DFT results

rev-vdW-DF2 gives the band of the symmetric Si-Cl stretch of Cl bonded to Si (one mode per cell) at the reacting site after the step O-SiMe3* + SiCl4 → O-SiCl3* + SiMe3Cl (earlier: SiMe3(NMe2) binds at O-H and loses NMe2 as HNMe2) on α-cristobalite SiO2(101) with 4.9 single silanols per nm² (1.6 nm² cell) (remark: not checked against measurements; the product may have lower forms; less sure, as it couples to atoms that were held) an IR intensity per cell with the field normal to the surface of 33 km/mol.